Relaxed structures from a DFT study of Fe on Zn's site at the Se core of the 30° Shockley partial in ZnSe (F-43m)

They can include metastable forms and reference structures, such as a clean host or a free molecule. Learned potentials proposed many of the starting structures, and made any amorphous part.

The defect in the dipole's cell (FeSe288Zn287, charge +2, net moment 4 μB), relaxed in r2SCAN:
576
Lattice="21.4935 -19.6491 0.9503 20.2659 19.6491 -1.1305 0 0 16.0278" pbc="T T T"
Se 11.008 9.377 -0.537
Zn 27.235 10.243 -0.52
Se 27.233 12.679 -0.478
Se 15.688 6.113 -0.379
Zn 24.953 6.967 -0.411
Se 17.986 9.383 -0.377
Se 24.934 9.409 -0.428
Zn 13.333 10.184 -0.438
Zn 20.301 10.205 -0.374
Se 13.358 12.657 -0.434
Se 20.312 12.66 -0.351
Zn 15.688 13.462 -0.361
Zn 22.624 13.49 -0.381
Zn 22.72 3.682 -0.27
Se 22.66 6.128 -0.35
Zn 18.006 6.928 -0.344
Se 22.661 15.943 -0.308
Zn 18.075 16.759 -0.265
Se 25.242 -0.426 -0.075
Zn 13.757 0.42 -0.054
Zn 20.596 0.405 -0.1
Zn 27.488 0.462 -0.097
Se 11.478 -0.482 -0.025
Se 16.157 -3.694 0.127
Zn 25.426 -2.884 0.117
Se 30.206 -3.629 0.23
Se 13.918 -6.97 0.327
Zn 30.188 -6.131 0.323
Zn 11.563 -2.939 0.297
Zn 9.289 -6.196 0.535
Se 9.284 -3.762 0.607
Zn 32.558 -2.916 0.575
Se 37.235 -3.722 0.664
Zn 4.704 -2.866 0.765
Se 39.699 -0.428 0.812
Se 4.791 -0.41 0.899
Se 32.774 -0.42 0.86
Zn 37.417 0.414 0.86
Zn 2.517 0.438 0.969
Fe 9.475 0.314 1.073
Se 37.585 2.862 1.06
Zn 5.102 3.697 1.204
Zn 33.083 3.79 1.204
Se 33.067 6.207 1.271
Zn 30.743 0.666 1.403
Se 9.814 2.739 1.366
Zn 7.508 6.91 1.401
Se 30.754 3.031 1.452
Se 12.16 6.044 1.534
Zn 28.41 7.023 1.46
Se 28.407 9.449 1.471
Zn 26.077 13.488 1.541
Zn 12.226 3.563 1.601
Se 26.129 6.156 1.588
Zn 14.487 6.889 1.613
Se 14.491 9.359 1.573
Se 21.464 9.393 1.627
Zn 16.814 10.182 1.624
Zn 23.77 10.22 1.583
Se 16.838 12.646 1.642
Se 23.77 12.666 1.612
Se 16.954 2.85 1.721
Se 23.894 2.855 1.742
Zn 19.257 3.671 1.744
Zn 26.158 3.721 1.661
Se 19.185 6.121 1.664
Zn 21.49 6.944 1.653
Zn 19.159 13.472 1.658
Se 19.21 15.931 1.731
Zn 21.529 16.774 1.71
Se 14.879 -0.431 1.949
Se 21.773 -0.42 1.921
Se 28.706 -0.41 1.932
Zn 17.157 0.404 1.905
Zn 24.057 0.411 1.909
Se 24.25 -16.764 2.114
Zn 19.64 -15.944 2.136
Se 19.624 -3.683 2.084
Se 26.638 -3.676 2.142
Zn 14.994 -2.88 2.127
Zn 21.928 -2.871 2.076
Se 19.702 -13.494 2.209
Se 26.657 -13.497 2.228
Zn 22.022 -12.669 2.19
Se 22.042 -10.214 2.209
Zn 17.416 -9.394 2.246
Zn 24.362 -9.405 2.225
Se 17.383 -6.948 2.221
Se 24.354 -6.944 2.187
Zn 19.691 -6.134 2.173
Zn 26.675 -6.15 2.233
Zn 28.961 -2.897 2.189
Zn 15.123 -12.647 2.293
Se 29.02 -10.261 2.316
Se 15.104 -10.213 2.327
Se 31.355 -6.954 2.347
Zn 12.755 -6.161 2.337
Se 12.719 -3.728 2.29
Zn 31.339 -9.439 2.4
Zn 10.459 -9.403 2.482
Se 10.448 -6.973 2.528
Zn 33.691 -6.181 2.514
Se 33.738 -3.701 2.581
Zn 8.132 -2.929 2.624
Se 5.82 -3.719 2.746
Zn 36.091 -2.904 2.671
Se 8.176 -0.507 2.829
Zn 40.854 0.42 2.83
Se 36.244 -0.436 2.852
Zn 5.948 0.421 2.904
Zn 33.997 0.46 2.886
Se 1.381 -0.415 2.966
Zn 36.479 3.715 3.077
Se 6.267 2.852 3.205
Se 34.154 2.887 3.186
Zn 31.91 7.017 3.292
Zn 8.655 3.53 3.414
Se 8.676 6.032 3.401
Se 29.589 6.231 3.449
Zn 29.553 3.822 3.472
Zn 10.992 6.889 3.52
Se 11.005 9.369 3.465
Zn 27.238 10.249 3.488
Se 27.236 12.684 3.527
Se 13.438 2.805 3.634
Se 15.688 6.107 3.625
Zn 24.956 6.97 3.596
Se 17.987 9.383 3.63
Se 24.937 9.411 3.579
Zn 13.33 10.181 3.567
Zn 20.301 10.206 3.633
Se 13.357 12.654 3.572
Zn 15.687 13.461 3.646
Zn 22.626 13.491 3.626
Se 27.332 2.887 3.67
Zn 15.745 3.649 3.702
Zn 22.725 3.685 3.739
Se 22.663 6.131 3.658
Zn 18.004 6.927 3.66
Se 20.313 12.661 3.656
Se 22.666 15.945 3.699
Zn 18.077 16.759 3.745
Se 11.407 -0.502 3.816
Se 20.437 2.853 3.76
Se 18.321 -0.418 3.923
Se 25.24 -0.426 3.932
Zn 13.638 0.338 3.936
Zn 20.608 0.407 3.914
Zn 27.486 0.462 3.909
Se 20.771 -16.777 4.132
Zn 23.097 -15.94 4.119
Se 16.158 -3.688 4.14
Se 23.115 -3.683 4.094
Zn 18.452 -2.867 4.081
Zn 25.426 -2.884 4.124
Se 23.17 -13.486 4.192
Zn 18.565 -12.666 4.222
Zn 25.496 -12.673 4.226
Se 18.567 -10.217 4.246
Se 25.528 -10.212 4.235
Zn 20.882 -9.4 4.214
Se 20.86 -6.946 4.181
Zn 16.218 -6.134 4.227
Zn 23.174 -6.141 4.183
Se 30.206 -3.626 4.237
Se 16.247 -13.492 4.286
Zn 13.944 -9.402 4.34
Zn 27.857 -9.417 4.3
Se 13.919 -6.967 4.332
Se 27.865 -6.941 4.252
Zn 30.188 -6.127 4.33
Zn 11.561 -2.848 4.307
Se 11.628 -10.206 4.466
Zn 9.283 -6.152 4.547
Se 9.274 -3.725 4.614
Zn 32.558 -2.915 4.582
Se 37.236 -3.722 4.671
Zn 4.712 -2.866 4.775
Se 39.705 -0.428 4.828
Se 4.818 -0.409 4.912
Se 32.773 -0.42 4.867
Zn 37.421 0.414 4.871
Zn 2.539 0.433 4.975
Se 37.587 2.862 5.069
Zn 5.096 3.696 5.2
Zn 33.083 3.792 5.211
Se 33.066 6.208 5.279
Zn 30.742 0.666 5.41
Se 9.908 2.779 5.439
Zn 7.507 6.922 5.372
Se 30.754 3.032 5.46
Se 12.189 6.102 5.539
Zn 28.41 7.023 5.466
Se 28.407 9.449 5.478
Zn 26.086 13.502 5.544
Zn 12.218 3.636 5.586
Se 26.13 6.156 5.596
Zn 14.511 6.916 5.616
Se 14.503 9.381 5.579
Se 21.467 9.396 5.634
Zn 16.824 10.194 5.63
Zn 23.773 10.226 5.589
Se 16.845 12.656 5.649
Se 23.778 12.674 5.619
Se 16.95 2.852 5.725
Zn 19.253 3.672 5.749
Zn 26.159 3.721 5.669
Se 19.184 6.123 5.67
Zn 21.49 6.946 5.659
Zn 19.166 13.478 5.665
Se 19.219 15.937 5.739
Zn 21.54 16.777 5.718
Zn 10.3 0.311 5.753
Se 23.895 2.855 5.751
Se 14.866 -0.429 5.944
Se 21.777 -0.42 5.935
Se 28.706 -0.41 5.938
Zn 17.143 0.405 5.908
Zn 24.059 0.411 5.919
Se 24.248 -16.766 6.116
Zn 19.642 -15.944 6.146
Se 19.624 -3.682 6.095
Zn 14.988 -2.871 6.141
Zn 21.928 -2.871 6.085
Se 19.704 -13.494 6.218
Se 26.657 -13.496 6.225
Zn 22.024 -12.67 6.201
Se 22.043 -10.215 6.218
Zn 24.363 -9.406 6.235
Se 17.382 -6.947 6.23
Se 24.355 -6.944 6.196
Zn 26.675 -6.151 6.243
Zn 19.69 -6.133 6.182
Se 26.638 -3.677 6.15
Zn 28.961 -2.896 6.196
Zn 15.122 -12.644 6.301
Se 29.02 -10.252 6.31
Se 15.102 -10.209 6.335
Zn 17.415 -9.392 6.254
Zn 12.754 -6.159 6.342
Se 12.714 -3.729 6.282
Zn 31.342 -9.44 6.404
Se 31.357 -6.954 6.352
Zn 10.459 -9.405 6.483
Se 10.448 -6.976 6.523
Zn 33.692 -6.181 6.521
Se 33.739 -3.701 6.588
Zn 8.148 -2.864 6.644
Zn 36.092 -2.904 6.679
Se 5.842 -3.703 6.753
Se 8.212 -0.431 6.828
Zn 40.875 0.419 6.842
Se 36.243 -0.437 6.86
Zn 5.977 0.468 6.908
Zn 33.997 0.46 6.892
Se 1.41 -0.412 6.982
Zn 36.479 3.715 7.084
Se 6.279 2.895 7.199
Se 34.154 2.887 7.193
Zn 31.909 7.021 7.3
Zn 8.665 3.657 7.358
Se 8.668 6.119 7.396
Zn 29.554 3.823 7.479
Se 29.589 6.232 7.457
Zn 11.004 6.908 7.526
Se 11.011 9.386 7.475
Zn 27.236 10.248 7.493
Se 27.235 12.683 7.533
Se 13.448 2.843 7.627
Se 15.693 6.119 7.633
Zn 24.954 6.969 7.603
Se 17.991 9.388 7.637
Se 24.936 9.411 7.586
Zn 13.336 10.189 7.576
Zn 20.305 10.21 7.64
Se 13.36 12.661 7.58
Zn 22.632 13.495 7.631
Se 27.333 2.887 7.677
Zn 15.759 3.665 7.708
Zn 22.721 3.684 7.745
Se 22.661 6.13 7.665
Zn 18.009 6.933 7.668
Se 20.318 12.665 7.663
Zn 15.691 13.464 7.654
Se 22.678 15.95 7.707
Se 20.432 2.852 7.767
Zn 18.08 16.76 7.752
Se 11.468 -0.47 7.909
Se 18.307 -0.418 7.933
Se 25.242 -0.426 7.941
Zn 13.712 0.413 7.933
Zn 20.598 0.406 7.923
Zn 27.488 0.462 7.917
Se 20.779 -16.778 8.14
Zn 23.107 -15.945 8.128
Se 23.116 -3.683 8.102
Zn 18.448 -2.866 8.089
Zn 25.427 -2.883 8.132
Se 23.178 -13.49 8.2
Zn 18.564 -12.665 8.228
Zn 25.508 -12.682 8.234
Se 25.532 -10.219 8.243
Zn 20.882 -9.401 8.221
Se 20.861 -6.947 8.188
Zn 16.215 -6.134 8.235
Zn 23.174 -6.141 8.19
Se 16.153 -3.689 8.15
Se 30.206 -3.628 8.243
Se 16.247 -13.492 8.292
Se 18.567 -10.217 8.252
Zn 13.941 -9.397 8.348
Zn 27.863 -9.43 8.31
Se 13.913 -6.961 8.343
Se 27.867 -6.95 8.259
Zn 30.188 -6.13 8.336
Zn 11.55 -2.882 8.279
Se 11.625 -10.201 8.475
Zn 9.288 -6.177 8.543
Se 9.281 -3.749 8.602
Zn 32.558 -2.916 8.589
Se 37.239 -3.72 8.679
Zn 4.727 -2.858 8.774
Se 39.707 -0.428 8.831
Se 4.875 -0.402 8.929
Se 32.772 -0.42 8.873
Zn 9.409 0.347 8.928
Zn 37.423 0.414 8.876
Zn 2.577 0.431 8.997
Se 37.588 2.862 9.075
Zn 5.118 3.689 9.209
Zn 33.083 3.792 9.217
Se 33.066 6.208 9.284
Zn 30.742 0.667 9.417
Se 9.816 2.779 9.363
Zn 7.517 6.912 9.41
Se 30.754 3.032 9.466
Se 12.166 6.058 9.543
Zn 28.41 7.024 9.473
Se 28.405 9.45 9.485
Zn 12.178 3.569 9.578
Se 26.128 6.156 9.603
Zn 14.487 6.896 9.622
Se 14.496 9.366 9.586
Se 21.465 9.394 9.641
Zn 16.818 10.186 9.638
Zn 23.772 10.222 9.596
Se 23.775 12.67 9.626
Zn 26.083 13.493 9.55
Se 16.945 2.85 9.734
Zn 26.158 3.72 9.676
Se 19.183 6.121 9.678
Zn 21.489 6.944 9.667
Se 16.843 12.65 9.656
Zn 19.165 13.475 9.672
Se 19.22 15.934 9.746
Zn 21.542 16.774 9.724
Se 23.893 2.854 9.757
Zn 19.251 3.669 9.757
Se 21.774 -0.421 9.941
Se 28.707 -0.411 9.946
Zn 17.133 0.404 9.921
Zn 24.057 0.411 9.926
Se 14.844 -0.428 9.959
Se 24.265 -16.767 10.126
Se 19.624 -3.684 10.1
Zn 14.974 -2.877 10.144
Zn 21.928 -2.872 10.092
Zn 19.644 -15.946 10.151
Se 19.704 -13.495 10.223
Se 26.665 -13.502 10.243
Zn 22.025 -12.671 10.205
Se 22.044 -10.216 10.223
Zn 24.364 -9.407 10.239
Se 17.382 -6.948 10.236
Se 24.356 -6.945 10.201
Zn 26.677 -6.152 10.247
Zn 19.691 -6.135 10.188
Se 26.64 -3.678 10.156
Zn 28.962 -2.897 10.203
Zn 15.122 -12.644 10.307
Se 29.022 -10.258 10.329
Se 15.102 -10.209 10.34
Zn 17.415 -9.393 10.26
Zn 12.744 -6.143 10.348
Se 12.69 -3.709 10.296
Zn 31.34 -9.436 10.413
Se 31.356 -6.951 10.36
Zn 10.457 -9.399 10.493
Se 10.441 -6.967 10.539
Zn 33.692 -6.179 10.528
Se 33.738 -3.699 10.595
Zn 8.15 -2.904 10.619
Zn 36.092 -2.903 10.684
Se 5.837 -3.712 10.761
Zn 40.874 0.419 10.843
Se 8.297 -0.509 10.855
Se 36.242 -0.436 10.863
Zn 33.995 0.46 10.898
Se 1.408 -0.415 10.98
Zn 6.046 0.41 10.967
Zn 36.479 3.715 11.09
Se 6.281 2.852 11.22
Se 34.154 2.887 11.199
Zn 31.909 7.017 11.305
Zn 8.667 3.541 11.38
Se 8.679 6.042 11.419
Zn 29.553 3.822 11.485
Se 29.589 6.231 11.463
Zn 10.995 6.894 11.525
Se 11.007 9.374 11.479
Zn 27.233 10.242 11.501
Se 27.227 12.677 11.543
Se 13.411 2.817 11.634
Se 15.683 6.103 11.637
Zn 24.953 6.967 11.61
Se 17.987 9.381 11.644
Se 24.933 9.408 11.594
Zn 13.332 10.184 11.58
Zn 20.301 10.205 11.647
Se 13.358 12.656 11.585
Zn 22.629 13.491 11.64
Se 27.332 2.886 11.684
Zn 15.73 3.645 11.71
Se 22.659 6.128 11.672
Zn 18 6.923 11.673
Se 20.316 12.661 11.671
Zn 15.688 13.462 11.659
Se 22.676 15.946 11.716
Se 20.43 2.85 11.774
Zn 22.72 3.682 11.753
Zn 18.077 16.759 11.755
Se 18.304 -0.421 11.936
Se 25.242 -0.427 11.947
Zn 13.609 0.372 11.914
Zn 20.597 0.405 11.928
Zn 27.487 0.461 11.924
Se 11.35 -0.53 11.978
Se 20.779 -16.778 12.145
Zn 23.107 -15.945 12.13
Se 23.117 -3.685 12.108
Zn 18.447 -2.87 12.093
Zn 25.428 -2.885 12.138
Se 23.175 -13.49 12.205
Zn 18.565 -12.667 12.234
Zn 25.502 -12.677 12.236
Se 25.53 -10.215 12.249
Zn 20.883 -9.402 12.226
Se 20.862 -6.948 12.194
Zn 16.215 -6.136 12.24
Zn 23.175 -6.143 12.196
Se 16.149 -3.689 12.151
Se 16.247 -13.492 12.297
Se 18.568 -10.218 12.258
Zn 27.859 -9.421 12.315
Se 13.912 -6.961 12.342
Se 27.866 -6.944 12.267
Zn 30.188 -6.128 12.344
Se 30.206 -3.627 12.251
Zn 11.536 -2.904 12.333
Zn 13.942 -9.398 12.352
Se 11.626 -10.205 12.478
Zn 9.273 -6.173 12.562
Se 9.25 -3.742 12.634
Zn 32.558 -2.915 12.596
Se 37.236 -3.722 12.684
Zn 4.724 -2.869 12.788
Se 39.701 -0.428 12.83
Se 4.857 -0.411 12.941
Se 32.772 -0.419 12.88
Zn 37.418 0.415 12.88
Zn 2.563 0.431 12.993
Se 37.588 2.862 13.081
Zn 5.1 3.695 13.206
Zn 33.082 3.792 13.224
Se 33.065 6.208 13.292
Zn 30.742 0.666 13.423
Zn 7.51 6.917 13.389
Se 9.897 2.792 13.458
Se 30.754 3.032 13.473
Zn 28.409 7.02 13.48
Se 28.405 9.446 13.492
Zn 12.213 3.64 13.6
Se 12.186 6.101 13.553
Se 26.128 6.154 13.609
Zn 14.51 6.914 13.629
Se 14.501 9.378 13.593
Se 21.464 9.393 13.648
Zn 16.823 10.192 13.643
Zn 23.771 10.224 13.604
Se 23.777 12.673 13.635
Zn 26.086 13.499 13.561
Se 16.936 2.846 13.736
Zn 26.158 3.719 13.682
Se 19.178 6.118 13.685
Zn 21.485 6.943 13.674
Se 16.843 12.653 13.662
Zn 19.163 13.476 13.678
Zn 21.533 16.776 13.729
Se 23.894 2.853 13.764
Zn 19.245 3.666 13.762
Se 19.214 15.934 13.751
Se 14.82 -0.432 13.943
Se 21.775 -0.423 13.944
Zn 10.265 0.364 13.888
Zn 17.121 0.401 13.914
Zn 24.058 0.41 13.931
Se 28.706 -0.41 13.953
Se 24.254 -16.768 14.132
Se 19.625 -3.685 14.104
Zn 21.928 -2.874 14.096
Zn 19.644 -15.945 14.157
Se 19.704 -13.495 14.23
Se 26.659 -13.498 14.241
Zn 22.024 -12.671 14.211
Se 22.043 -10.216 14.23
Zn 24.363 -9.407 14.247
Se 17.383 -6.95 14.24
Se 24.356 -6.945 14.209
Zn 19.692 -6.136 14.193
Se 26.639 -3.678 14.164
Zn 14.988 -2.877 14.152
Zn 28.962 -2.897 14.211
Zn 15.122 -12.645 14.312
Se 29.021 -10.256 14.329
Se 15.102 -10.21 14.345
Zn 17.415 -9.395 14.266
Zn 26.676 -6.152 14.257
Se 12.709 -3.737 14.308
Zn 31.342 -9.442 14.419
Se 31.356 -6.956 14.367
Zn 12.752 -6.176 14.36
Zn 10.458 -9.414 14.498
Se 10.445 -6.983 14.538
Zn 33.692 -6.181 14.535
Se 33.738 -3.701 14.602
Zn 8.154 -2.895 14.678
Zn 36.091 -2.904 14.691
Se 5.843 -3.7 14.777
Zn 40.858 0.42 14.844
Se 36.242 -0.437 14.87
Zn 33.995 0.459 14.905
Se 1.388 -0.413 14.975
Se 8.223 -0.434 15.002
Zn 5.957 0.466 14.967
Zn 36.478 3.715 15.096
Se 6.264 2.892 15.22
Se 34.153 2.886 15.206
Zn 31.909 7.017 15.314
Zn 8.637 3.646 15.365
Se 8.667 6.103 15.422
Zn 29.554 3.821 15.493
Se 29.589 6.23 15.471
Zn 11.003 6.9 15.541
Se 13.44 2.833 15.646
Se 27.332 2.887 15.691
Zn 15.763 3.661 15.729
Se 20.43 2.851 15.778
Se 18.303 -0.42 15.931
Zn 23.103 -15.942 16.14
Se 23.116 -3.683 16.115
Zn 18.452 -2.868 16.098
Se 20.775 -16.777 16.153
Se 23.175 -13.489 16.212
Zn 18.564 -12.666 16.24
Zn 25.504 -12.68 16.245
Zn 20.882 -9.401 16.233
Se 20.861 -6.947 16.201
Zn 16.219 -6.14 16.245
Zn 23.174 -6.141 16.203
Se 16.246 -13.492 16.304
Se 18.567 -10.218 16.265
Se 25.531 -10.218 16.256
Zn 27.861 -9.43 16.325
Se 27.867 -6.95 16.274
Zn 13.943 -9.406 16.361
Se 11.625 -10.205 16.489
